Calculated properties

Task: estimate the LDA result for Ba2SrSc4O9 in R-3m (remark: doubtful: the cell and its end members may not have kept one structure).
Answer: mixing energy relative to Ba3Sc4O9 and Sr3Sc4O9 in the R-3m structure 14.55 meV/atom